DFT results

gas-phase reaction MoO2Br2 + Si(OOH)(OSiH3)3 → MoO2(OOSi(OSiH3)3)Br + HBr, second reactant: a molecular model of a hydroperoxide; surface modeled: silica / transition-state theory with Eckart tunneling on ωB97M-V//ωB97X-D3(BJ) (remark: not checked against measurements; another of the model's groups binds in the highest saddle, which may lie too low) / log10 of the rate constant in cm³ molecule⁻¹ s⁻¹ (100 °C, high-pressure limit): -21.2 / log10 of the rate constant in cm³ molecule⁻¹ s⁻¹ (200 °C, high-pressure limit): -20.3 / log10 of the rate constant in cm³ molecule⁻¹ s⁻¹ (300 °C, high-pressure limit): -19.7 / log10 of the rate constant in cm³ molecule⁻¹ s⁻¹ (400 °C, high-pressure limit): -19.2